Computed values

NaBa3SrTa3O12 (No. 166) by MACE-MPA-0 (machine-learned potential) (remark: doubtful: the cell and its end members may not have kept one structure) → energy of mixing from NaBa4Ta3O12 and NaSr4Ta3O12 in the Im-3m structure 1.760 meV/atom